* Y2ZnSe4 (Fd-3m): r2SCAN formation energy -1.8 eV/atom
* HgIn2Se2S2 (F-43m): r2SCAN+rVV10 formation energy -0.6 eV/atom
* Cu2Ga3Al3TeS9 (P1): r2SCAN formation energy -0.9 eV/atom
* Cu4WO5 (I4): r2SCAN formation energy -1.2 eV/atom
* NaTaN2 (Fd-3m): r2SCAN formation energy -1.1 eV/atom
* Ni4GaSi7 (P-43m): r2SCAN formation energy -0.4 eV/atom
* Mn9Cu2Al5 (P4mm): r2SCAN formation energy -0.2 eV/atom
* HfRuTe4 (Pnma): r2SCAN+rVV10 formation energy -0.5 eV/atom
* LiFeSnO4 (Pnma): r2SCAN+U formation energy -1.9 eV/atom
* TlGaO2 (P-1): r2SCAN formation energy -1.5 eV/atom
* Zr2TaAlC2 (P63/mmc): r2SCAN formation energy -0.8 eV/atom
* La2Os (Pnma): r2SCAN formation energy -0.2 eV/atom
* TlMg7RhSn15O40 (Pm): HSE06 formation energy -1.8 eV/atom
* BaSc2Te4 (Pnma): r2SCAN+rVV10 formation energy -1.7 eV/atom
* W8HSe16 (P-6m2): r2SCAN formation energy -0.5 eV/atom
* Ti5Fe2Ru8Sn2Si3 (Cm): r2SCAN+rVV10 formation energy -0.7 eV/atom
* SrIr2B2 (Fddd): r2SCAN formation energy -0.7 eV/atom
* La2NiGeO6 (R-3): r2SCAN+U formation energy -2.8 eV/atom
* rock-salt VC (Fm-3m), spin-restricted: r2SCAN formation energy -0.5 eV/atom; vs expt.: VC (cubic, Fm-3m): formation enthalpy -100.8 kJ/mol (298 K)
* CuHg2AlTe4 (Pmn21): r2SCAN+rVV10 formation energy -0.3 eV/atom
* K2Pd3Se4 (Fmmm): r2SCAN formation energy -0.8 eV/atom
* Ti3Ta18Nb3Hg5Cd (Cmm2): r2SCAN formation energy 0.0 eV/atom
* BaCd4Al12Te3Se6S12 (Fmm2): r2SCAN formation energy -1.1 eV/atom
* PtGe2Te2I2Cl2 (P-3m1): r2SCAN+D4 formation energy -0.5 eV/atom
* La48Ni15C (Cm), no spin: r2SCAN formation energy -0.2 eV/atom
* LiGdSiO4 (Pnma): r2SCAN formation energy -3.1 eV/atom
* LaTe2 (C2/m): r2SCAN formation energy -1.6 eV/atom
* TeO2 (Pbcn): r2SCAN+rVV10 formation energy -1.0 eV/atom; vs expt.: TeO2 (P41212): formation enthalpy -322.6 kJ/mol (298 K)
* Sc5Hg2B8 (Immm): r2SCAN formation energy -0.7 eV/atom
* Li3In3Ga2Nb4O8 (P-3): r2SCAN formation energy -2.0 eV/atom
* TaNi2Ru (P42/mmc): r2SCAN formation energy -0.3 eV/atom
* BaAgPO4 (Pnma): r2SCAN formation energy -2.4 eV/atom